monoclinic Sr2Os3B5 in C2, monoclinic / DFT (PBE) / density 8.98 g/cm3 / energy relative to competing phases -42 meV per atom / cohesive energy per atom 6.28 eV/atom / N(EF) 0.36 per eV per atom
tetragonal KLiTe in P4/nmm, tetragonal / r2SCAN+rVV10 / density 3.27 g/cm3 / energy relative to competing phases -69 meV per atom / cohesive energy per atom 2.94 eV/atom